{"compound": "NaB6", "space_group": "Pm-3m", "method": "r²SCAN", "800 nm reflectivity contrast between light polarizations [points]": 0}